Calculated properties

ZnHgBe2S4 (space group Cm, No. 8) | HSE06 | enthalpy of formation: -0.76 eV atom⁻¹
WS2, freestanding sheet, biaxial strain ε_∥ = +0.5% | r2SCAN | elastic strain energy: 0.804 meV atom⁻¹ | mean in-plane 2D stress (positive = tensile): 0.945 N/m
V2Ba3O8 (space group C2/m, No. 12) | HSE06 | ρ: 5.151 g/cc | mean nearest-neighbor separation: 1.920 Å | lattice parameter a: 10.06 Å | b-axis length: 5.808 Å | unit-cell parameter c: 7.836 Å | β (conventional cell): 115.4 °; vs observed: V2Ba3O8 (R-3m): density 5.14 g/cm³
Co3W (space group Pm-3n, No. 223), spin polarization neglected | PBEsol | lattice parameter a: 4.512 Å | ρ: 13.04 g/cc | mean nearest-neighbor separation: 2.323 Å
YLa2SbP (space group Pmc21, No. 26) | PET-MAD-S 1.6 (machine-learned potential) | mean atomic volume: 28.8 A^3/atom
SnVPt2Se8 (space group P2/m) | GAM | mean density of states in a window of roughly ±0.4 eV centred on E_F: 0.376 states/eV per atom | spin polarization near the Fermi level: 51.27 % | largest on-site spin moment: 1.771 μB
MgSe (space group R3m, No. 160) | r2SCAN | m_e*: 0.21 m₀
Sn4GeSiC2 (space group Pm, No. 6), uniaxial strain ε = +1.5% along [100] | rMS-RPBEl | mean density of states in a window of roughly ±0.2 eV centred on E_F: 0.210 states/eV per atom
Mg8SeTe7 (space group Fmm2, No. 42), +1.5% biaxial strain in (100), no Poisson relaxation | r2SCAN | m_h* (harmonic average over directions): 0.750 m₀ | elastic strain energy: 3.984 meV atom⁻¹ | half-trace of the in-plane stress tensor (compression negative): 1.277 GPa
Fe2Se3 (space group R-3c, No. 167) | r2SCAN | enthalpy of formation: -0.14 eV atom⁻¹
Ge5SnS5Se (space group P3m1, No. 156) | MACE-MPA-0 (machine-learned potential) | min. optical phonon freq. at Γ (imag. as negative): 32.55 1/cm
cubic perovskite NbBaO3, +1% biaxial strain in (111), no Poisson relaxation | SCAN+rVV10 | mean density of states in a window of roughly ±0.2 eV centred on E_F: 0.257 states/eV per atom | elastic strain energy: 3.395 meV atom⁻¹ | half-trace of the in-plane stress tensor (compression negative): 4.223 GPa
Cs2KBiBr6 (space group Fm-3m) | BEEF-vdW | mean atomic volume: 44.9 A^3/atom
Cd2Mg2S3Se (space group Pmm2, No. 25) | r2SCAN | enthalpy of formation: -1.19 eV atom⁻¹
Pt9CrTi2 (space group P4/mmm, No. 123), -3% (110) biaxial strain | TM | magnetic moment per atom: 0.27 Bohr magnetons per atom
ZnBeSeTe (space group Pmm2, No. 25), -3% (010) biaxial strain | MACE-MPA-0 (machine-learned potential) | mean atomic volume: 22.3 A^3/atom